First-principles data

r²SCAN-L gives Co-site Ga in D019 MoCo<sub>3</sub> (space group P6<sub>3</sub>/mmc, #194) (1 in 18) a D(E) averaged from about 0.4 eV below to about 0.4 eV above E<sub>F</sub> of 0.875 states/eV per atom, a spin polarisation of the electronic states near the Fermi level of 6.20 %, a M<sub>tot</sub> per cell of 5.12 μ_B and a highest spin moment of any atom of 0.664 μ_B. N12 gives a (010)-oriented CsRbPb<sub>2</sub>Bi<sub>2</sub> surface (space group Imm2, #44) (7.0 Å film) an electron affinity (EA) of 2.32 eV.